{"formula": "an isolated pair of neutral C and Ti atoms", "case": "lowest electronic state found, classical scattering by the repulsive part of the potential, by centre-of-mass energy", "xc": "scalar-relativistic ωB97M-V", "remark": "not checked against measurements", "momentum transfer cross-section σ_mt at a collision energy of 100 eV [Å²]": 1.89, "momentum transfer cross-section σ_mt at a collision energy of 300 eV [Å²]": 1.10, "momentum transfer cross-section σ_mt at a collision energy of 1000 eV [Å²]": 0.475, "momentum transfer cross-section σ_mt at a collision energy of 3000 eV [Å²]": 0.188}
{"formula": "the gas-phase ion-pair formation e⁻ + Se2 → Se⁺ + Se⁻ + e⁻", "case": "parent molecule: diselenium", "xc": "B2GP-PLYP-D3(BJ)//ωB97X-D3(BJ)", "remark": "not checked against measurements", "E_th (thermochemical, 0 K) [eV]": 11.03}
{"formula": "the reaction CH3OH* → CH3O* + H* on Si-terminated C49-TiSi2(021) (axes a < c < b)", "xc": "rev-vdW-DF2", "remark": "not checked against measurements", "ΔE_rxn (species adsorbed separately) [eV]": -1.46}
{"formula": "reaction Rh(hfac)* + O* → Rh* + CF3C(O)2CHC(CF3)O* on Rh(111)", "case": "hfac: hexafluoroacetylacetonate", "xc": "rev-vdW-DF2", "remark": "this method missed its lab check; the saddle is only one stage's, and another may be higher; DFT didn't follow the whole path", "activation barrier with respect to the separately adsorbed reactants [eV]": 1.49}
{"formula": "W_4 on TiN(111):O, with O in all sites of the next N layer", "case": "lowest form found, unreacted with the surface", "xc": "PBEsol", "remark": "the same calculation in r2SCAN+rVV10 missed its lab check; rests on an intact structure that is metastable against reacting with the surface; an idealized termination", "energy required to detach a single atom from the cluster onto the bare surface as an isolated adatom [eV]": 1.54, "fragmentation energy into adsorbed clusters of 2 and 2 atoms [eV]": 3.82}
{"formula": "Zn-site-doped InGaZnO₄ (R3m, Ti/(Ti + Zn) = 6.25 at.%, N_Ti = 7.7×10²⁰ cm⁻³)", "case": "crystal with Ga and Zn in separate layers, periodic array of neutral dopants, at the undoped r2SCAN lattice, no spin-orbit coupling", "xc": "r2SCAN", "remark": "the same calculation in HSE06 missed its lab check", "calculated carrier-induced bandgap shift at matched electron density (undoped host, uniform neutralising background) [eV]": 0.000, "blue shift of the absorption edge of the undoped host at the same electron concentration in jellium [eV]": 1.447, "optical effective mass of the undoped host with the same number of electrons added in a jellium background [m_e]": 0.497, "unscreened plasma energy ħω_p of the undoped host at the same electron density in jellium [eV]": 2.06}
{"formula": "Ru(0001) bearing 4.0 terrace F per nm²", "case": "etch step *RuOF2 + *F → RuOF3(g) (the Ru is an adatom, and takes F from the terrace), 1.01 nm² cell", "xc": "RPBE//r2SCAN+rVV10", "remark": "not checked against measurements; other bonds change too", "E_rxn to the adsorbed product state [eV]": 0.09}
{"formula": "calcium-doped R3m InGaZnO₄ with a dopant concentration of 1.4×10²¹ cm⁻³ (11.1% of the zinc sites)", "case": "crystal with Ga and Zn in separate layers, periodic array of neutral dopants, at the undoped r2SCAN lattice, no spin-orbit coupling", "xc": "LAK on r2SCAN geometries", "remark": "the same calculation in HSE06 missed its lab check", "calculated bandgap shift upon doping, measured between the host-like band edges [eV]": 0.153}
{"formula": "gas-phase reaction W(NtBu)2Br2 → W(NtBu)2Br + Br", "xc": "PBE0-D3(BJ)", "DH_298 (bond dissociation enthalpy) [kJ mol⁻¹]": 381.5, "reaction entropy at a temperature of 298 K and a pressure of 1 bar [J/(mol K)]": 160}
{"formula": "α-cristobalite SiO₂(101) with 4.9 × 10^14 cm⁻² single silanols, after adsorbing 4.9 × 10^14 cm⁻² HCl", "case": "removal of one surface atom as H2O(g), 1.63 nm² cell", "xc": "rev-vdW-DF2//r2SCAN+rVV10", "remark": "not checked against measurements; an upper bound", "ΔE_rem (minimum over sites found, any ligands supplied by the surface) [eV]": 0.93}
{"formula": "Ga-doped monoclinic Hf₀.₅Zr₀.₅O₂ (P21/c) with Ga on 12.5% of cation sites and charge-compensating vacancies on 3.12% of O sites", "case": "clamped to the polar phase's (111) plane at +2% biaxial strain, in its own lowest orientation, one quasi-random Hf14Zr14Ga4O62 cell", "xc": "LDA", "remark": "not checked against measurements", "minimum pseudocubic lattice parameter [Å]": 4.870, "intermediate-length cell edge in the pseudocubic setting [Å]": 5.072, "longest pseudocubic lattice parameter [Å]": 5.269}
{"formula": "Ga-Zn-O in the amorphous phase (Ga:Zn at. ratio 5:1)", "case": "Ga atom (bonded to 4 O at 1.81 to 1.85 Å), defect-free, quenched sample 1", "xc": "r2SCAN", "remark": "such values missed their lab check; a learned potential made the glass", "⁷¹Ga quadrupolar coupling constant C_Q [MHz]": -9.7, "η_Q": 0.48}
{"formula": "silicon (100)-(2×1) with a single chlorine on each dimer atom", "case": "etch step Cl2(g) → Cl (near the surface, with no covalent bond to it) + Cl (on a further Si), with none of the surface's bonds parted (the first reaction of Cl2 near the Si-Ge back bond of (*Ge)SiCl3; once the site has reacted with 2 Cl2; Ge in place of two of the site's Si neighbours), 1.18 nm² cell", "xc": "r2SCAN+rVV10", "remark": "includes the strain of a crowded layer", "Cl-Cl distance at the transition state, a bond that the reaction breaks [Å]": 2.59, "lower bound on the imaginary frequency of the transition state [cm⁻¹]": 111}
{"formula": "InGaZnO₄ quenched into the amorphous state at 3 K ps⁻¹", "case": "O atom (neighbours Ga at 1.84 Å (which has 4 O), Zn at 1.99 Å (4 O), Zn at 2.05 Å (4 O), Zn at 2.10 Å (4 O)), defect-free, quenched sample 3", "xc": "LAK ΔSCF on r2SCAN geometries", "remark": "not checked against measurements; a learned potential made the glass", "O 1s core-level shift (CLS) from the mean O binding energy in the pristine film [eV]": 0.32}
{"formula": "ordered Hf₀.₅Zr₀.₅O₂", "sg": "Pc, no. 7", "case": "N on the O site (N_O), polar orthorhombic phase, Hf and Zr in alternate (001) planes, charge +1, at a 3-fold site of O, C1 symmetry, atom: the defect's N, with 1 O, 2 Hf and 2 Zr as neighbours", "xc": "r2SCAN", "Einstein frequency along the stiffest axis (all other atoms fixed) [cm⁻¹]": 681, "Einstein wavenumber along the intermediate principal axis (all other atoms fixed) [cm⁻¹]": 540, "ν̃_E (softest axis, all other atoms fixed) [cm⁻¹]": 420}
{"formula": "amorphous Al2O3 with 7.2 OH per nm²", "case": "MoCl5 adsorbed on a full inhibitor layer of 1,2,4-triazole (bound by triazole + OH* → C2H2N3* + H2O; 2.7 per nm²), less one molecule per cell,, 1.11 nm² cell", "xc": "r2SCAN+rVV10", "remark": "one patch of a glass that a learned potential made; the slab has a lower form", "closest Cl···H contact, Cl of the molecule to H of the surface [Å]": 2.21, "closest Mo···O contact, Mo of the molecule to O of the surface [Å]": 2.04, "h(Mo) of the precursor above the uppermost heavy atom of the unperturbed layer [Å]": -0.2, "adsorbate net charge from Bader analysis [e]": -0.19}
{"formula": "Si-terminated MoSi₂(101̄1) slab (hexagonal bulk structure) with H₂O adsorbed", "xc": "rev-vdW-DF2", "remark": "this method missed its lab check on binding energies", "G_ads (harmonic), 10 Pa, 200 °C [eV]": 0.71, "G_ads (harmonic), 10 Pa, 300 °C [eV]": 0.93, "G_ads (harmonic), 10 Pa, 400 °C [eV]": 1.15}
{"formula": "the reaction HfCpN* → HfN* + (Cp)* on Hf/N-terminated HfN(100)", "xc": "optB88-vdW//rev-vdW-DF2", "remark": "this method puts whole depositions too far uphill; the program warned about an electronic state", "ΔE_rxn (species adsorbed separately) [eV]": 0.46}
{"formula": "a-InGaZnO (In:Ga:Zn = 1:1:2)", "case": "Zn atom (bonded to 4 O; to 5 O without the defect; 2.99 Å from the defect) at interstitial H (charge -1; as H on metal; nearest metals In at 1.8 Å, In at 2.0 Å, In at 2.9 Å, Zn at 3.0 Å and Zn at 3.0 Å)", "xc": "r2SCAN", "remark": "such values missed their lab check; a learned potential made the glass; usually not the lowest form at this charge; includes a lasting rearrangement of the glass; the sign means little, as η is near 1", "⁶⁷Zn C_Q [MHz]": -10.5, "η_Q": 0.99}
{"formula": "Gd-substituted polar orthorhombic ZrO₂ with Gd on 12.5% of cation sites and 3.12% of the O sites vacant to compensate it", "case": "(001) film at 0% biaxial strain, one quasi-random Zr28Gd4O62 cell", "xc": "r2SCAN", "remark": "not checked against measurements; a more distorted form of the stress-free polar phase is lower", "⟨ε^S⟩, static relative permittivity": 26.8, "out-of-plane static dielectric constant at fixed strain": 32.0, "⟨ε_∞⟩": 4.86, "static relative permittivity ε_r along the long axis a at constant strain": 21.3, "ε_b at fixed strain (static)": 26.9, "static relative permittivity ε_r along the polar c-axis at constant strain": 32.0}
{"formula": "a-InGaZnO (In:Ga:Zn = 10:1:1)", "case": "6 Ga atoms, defect-free, quenched sample 3", "xc": "LAK on r2SCAN geometries", "remark": "such values missed their lab check; a learned potential made the glass", "mean absolute C_Q(⁷¹Ga) (all sites) [MHz]": 11.9, "⟨abs(C_Q)⟩ of ⁷¹Ga over the 3 sites with 5 Ga–O bonds each [MHz]": 11.0}
{"formula": "gas-phase dissociative electron attachment e⁻ + PH2(NHMe) → PH(NHMe) + H⁻", "xc": "CCSD(T)//ωB97X-D3(BJ)", "remark": "not checked against measurements", "E_th (thermochemical, 0 K) [eV]": 2.48}
{"formula": "a-InGaZnO (In:Ga:Zn = 1:3:2)", "case": "O atom (bonded to 2 Ga and 1 Zn; 3.03 Å from the defect) at interstitial H (charge -1; as a hydroxyl; nearest metals Ga at 2.4 Å, Zn at 2.5 Å, Zn at 2.5 Å, Zn at 2.7 Å and Ga at 2.7 Å)", "xc": "LAK on r2SCAN geometries", "remark": "such values missed their lab check; a learned potential made the glass; metals trap two of the electrons, and in HSE06 such forms are almost never as stable as charge +1; includes a lasting rearrangement of the glass", "C_Q(¹⁷O) [MHz]": 4.74}
{"formula": "the gas-phase dissociative electron attachment e⁻ + TiF4(NHMe2) → TiF3(NHMe2) + F⁻", "xc": "ωB97M-V//ωB97X-D3(BJ)", "remark": "not checked against measurements", "E_th (thermochemical, 0 K) [eV]": 1.95}
{"formula": "W_Mo with an adjacent S vacancy in freestanding single-layer 2H-MoS₂", "xc": "HSE06", "remark": "not checked against measurements", "formation energy when neutral (from bcc W, bcc Mo and α-S) [eV]": 3.08}
{"formula": "ruthenium interstitial in amorphous HfSiO₄", "case": "charge +4, Fermi level at mid-gap, mean over cells' lowest sites", "xc": "HSE06 on r2SCAN geometries", "remark": "not checked against measurements; a learned potential made the glass", "incorporation energy relative to an isolated Ru atom [eV]": -0.03}
{"formula": "a-InGaZnO (In:Ga:Zn = 1:2:1)", "case": "In atom (neighbours O at 2.03, 2.13, 2.13 and 2.22 Å; nearest metal Ga at 2.93 Å; 2.25 Å from the defect) at an O vacancy (charge +1; the missing O was bonded to 2 In and 1 Ga; nearest metals Ga at 1.9 Å, In at 2.2 Å, In at 2.3 Å, Zn at 2.9 Å and In at 3.7 Å)", "xc": "r2SCAN", "remark": "a learned potential made the glass; this form is never the stable one in HSE06", "atomic s spin population ρ_s in the PAW sphere [electrons]": 0.017, "on-site p spin magnetisation within the PAW radius [electrons]": 0.016, "d component of the site-projected spin magnetisation (PAW sphere) [electrons]": 0.005}
{"formula": "product-side complex on the gas-phase ligand-exchange pathway from AlH(CH₃)₂ + SiH₂Cl₂ to AlH₂(CH₃) + SiHCl₂CH₃", "case": "singlet", "xc": "ωB97M-V//ωB97X-D3(BJ)", "remark": "not checked against measurements", "enthalpy at 298 K with respect to the infinitely separated reactants [kJ mol⁻¹]": -49.5}
{"formula": "aqueous conversion of [Ta(O2)2(OH)3]²⁻ (distorted pentagonal bipyramidal, singlet, ligand bound by 4 O) to [TaO(O2)2(OH)]²⁻ (pentagonal pyramidal, singlet, ligand bound by 4 O)", "case": "balanced by liquid water; ligand, in any protonation state: peroxide", "xc": "ωB97M-V/SMD//B3LYP-D4 with no outer waters", "remark": "not checked against measurements", "ΔG⦵ at 25 °C [kJ mol⁻¹]": 12.0}
{"formula": "gas-phase dissociative electron attachment e⁻ + AlMe2(CH2tBu) → AlMe(CH2tBu) + CH3⁻", "xc": "PBE0-D3(BJ)//ωB97X-D3(BJ)", "remark": "not checked against measurements", "E_th (thermochemical, 0 K) [eV]": 3.42}
{"formula": "pristine Cu(111)", "case": "surface Cu atom (bonded to 9 Cu, and to Zr of the adsorbate; 0.3 Å below the adsorbate-free surface's top heavy atom) beside intact adsorbed ZrBr4, coverage 1.14 per nm²", "xc": "r2SCAN on r2SCAN+rVV10 geometries", "ground-state QTAIM charge of Cu [e]": -0.39, "net Bader charge of the core-ionized copper atom, core-hole charge included [e]": 0.06}
{"formula": "amorphous WO3 with 4.1 OH per nm² (a model of tungsten's native oxide)", "case": "3-hexyne adsorbed, 1.46 nm² cell, gas at 10 Pa", "xc": "transition-state theory on ωB97M-V//r2SCAN+rVV10", "remark": "not checked against measurements; one patch of a glass that a learned potential made", "log10 of the equilibrium fractional coverage by the intact molecule at 250 °C, ignoring reactions": -5.0}